compound & symmetry & theory & remark & ΔE vs. FCC [meV atom⁻¹] \\
\hline
rhombohedral Au & R$\bar{3}$m & vdW-DF3-opt2 & doubtful & -0.09 \\